Simulation summary

1. AlMe2Cl adsorbed on β-Si3N4(0001) with 6.0 Cl and 6.0 NH per nm², coverage 0.67 per nm², intact: r2SCAN+rVV10 (remark: at best metastable, as a reacted form is lower in r2SCAN+rVV10) shortest adsorbate–surface Al–Cl distance 2.85 angstrom, maximum change in Al–Cl bond length upon adsorption 0.016 angstrom